DFT results

Crystal; Symmetry; Case; Functional; Remark; Result
tetragonal Y4PtIn3 (110); P4/mmm; 5.0 Å thick film; r2SCAN; -; surface energy σ 0.92 J/m2
tetragonal SrMgHfPt2; I-4m2; Co(Pt), 1-in-10 replacement; HSE06; -; near-Fermi-level density of states (DOS, window half-width ≈ 0.4 eV) 0.477 states/eV per atom
LiAgMoO4; I-4; -; r2SCAN; -; electron band mass 0.94 m0
orthorhombic MgY3Ir2RhZn2 (010); Amm2; 18.5 Å thick film; r2SCAN; -; work function Φ 2.90 eV
rhombohedral Ca3NiMnO6; R-3c; -; PBEsol; not the ground state; net magnetic moment μ 0.45 μB/atom
Sn2HgBi2; P-1; (100) surface, 4.4 Å film; LDA; doubtful; near-Fermi-level density of states (DOS, window half-width ≈ 0.2 eV) 0.564 states/eV per atom
orthorhombic In3GaN2As2; Cmm2; -; r2SCAN; -; "lattice parameter a 7.560 Å; b 7.790 Å; unit-cell parameter c 5.431 Å"
tetragonal Sr2Pd4Ge3Si; P-4m2; Ge(Pd) (q = 0) (site 2 of 3), 30 atoms per supercell; optB88-vdW; -; near-Fermi-level density of states (DOS, window half-width ≈ 0.4 eV) 0.450 states/eV per atom
tetragonal Hf3Si (100); I4/mmm; 8.2 Å thick film; PBEsol; -; near-Fermi-level density of states (DOS, window half-width ≈ 0.2 eV) 1.146 states/eV per atom
orthorhombic CoRu3Ni3; Imm2; -; r2SCAN; -; formation energy 0.14 eV/atom
cubic FrCsTeCl6; F-43m; -; r2SCAN; -; "directional harmonic mean hole mass ⟨1/mh*⟩⁻¹ 2.348 m0; ΔH_mix relative to Fr2TeCl6 (Fm-3m) and Cs2TeCl6 (Fm-3m) 0.505 meV per atom"
rhombohedral Mo6Ni7 (10-11); R-3m; 12.1 Å thick film; HSE06; -; near-Fermi-level density of states (DOS, window half-width ≈ 0.2 eV) 0.751 states/eV per atom